First-principles data

1. OH-terminated anatase TiO<sub>2</sub>(001) with 4.7 terminal OH groups per nm², reaction O-H* + TiCp(NMe2)3 → O-Ti(NMe2)3* + CpH (first ligand exchange), 1.28 nm² cell: rev-vdW-DF2//r2SCAN+rVV10 (remark: r2SCAN+rVV10 missed its lab check on barriers; a barrierless path may exist; a lower path may exist; charge probably enters the slab's conduction band, so it's sensitive to the k-mesh and method) activation energy with respect to the adsorbed reactant 0.99 eV, overall energy barrier including desorption (largest rise from any state to a later one) 0.99 eV